compound & space group & functional & result & experiment \\
\hline
PtHg & P4/mmm & r2SCAN & D$_{calc}$ 18.65 g cm⁻³; formation energy with respect to competing phases 84 meV per atom; E$_{coh}$ 3.07 eV/atom; density of states at the Fermi level 0.25 per eV per atom & - \\
trigonal Li$_{3}$LaBi$_{2}$ & P$\bar{3}$m1, #164 & r2SCAN & D$_{calc}$ 6.50 g cm⁻³; formation energy with respect to competing phases -28 meV per atom; E$_{coh}$ 3.09 eV/atom & - \\
KCaAs & P4/nmm & r2SCAN & D$_{calc}$ 2.56 g cm⁻³; formation energy with respect to competing phases -70 meV per atom; E$_{coh}$ 2.97 eV/atom & - \\
rhombohedral BiScO$_{3}$ & R3c, #161 & r2SCAN & D$_{calc}$ 7.27 g cm⁻³; formation energy with respect to competing phases 27 meV per atom; E$_{coh}$ 5.51 eV/atom & - \\
LiZnSb & P4/nmm & r2SCAN & D$_{calc}$ 5.13 g cm⁻³; formation energy with respect to competing phases 62 meV per atom; E$_{coh}$ 2.26 eV/atom & LiZnSb (GaGeLi type, P63mc): density = 5.222 g/cm³ \\
ZrBeSi & P63/mmc & r2SCAN & D$_{calc}$ 4.89 g cm⁻³; formation energy with respect to competing phases -106 meV per atom; E$_{coh}$ 5.50 eV/atom; density of states at the Fermi level 0.14 per eV per atom & density = 4.95 g/cm³ (filled NiAs type, X-ray diffraction) \\
hexagonal Re$_{3}$Ni & P6$_{3}$/mmc, #194 & r2SCAN & D$_{calc}$ 18.89 g cm⁻³; formation energy with respect to competing phases -102 meV per atom; E$_{coh}$ 6.94 eV/atom; density of states at the Fermi level 0.34 per eV per atom & - \\
NaTlO2 & R-3m & r2SCAN & D$_{calc}$ 8.02 g cm⁻³; formation energy with respect to competing phases -151 meV per atom; E$_{coh}$ 3.42 eV/atom & - \\